Computed values

| compound | case | theory | remark | energy of the passivation reaction with atoms taken from or returned to O2 molecules, for a Fermi level in the middle of the 4H-SiC band gap (negative when exothermic) [eV] | passivation reaction energy (negative if exothermic) from H2O, releasing H2 (Fermi level at mid-gap of 4H-SiC) [eV] |
|---|---|---|---|---|---|
| Si dangling bond (backed by three O) with added O near the interface of SiO2 on the polar faces of 4H-SiC | 4.6 Å into a-SiO2 from interface 1, SiO2/4H-SiC(0001) (Si face) | r²SCAN | one site in one model; the site was built around H, so may be tight; a lower structure may be missing; the passivant also bonds to other atoms; not checked against measurements | -3.38 | -0.90 |